DFT results

1. intermetallic YScAgCu in P4mm, #99: BEEF-vdW density of states N(E) averaged over approximately EF ± 0.4 eV 0.932 states/eV per atom